Calculated properties

| Formula | Space group | System | Functional | E$_{vac}$ − E$_{VBM}$ [eV] |
|---|---|---|---|---|
| KTlO2 | R-3m | (11-20) surface, 6.9 Å film | HSE06 | 5.4 |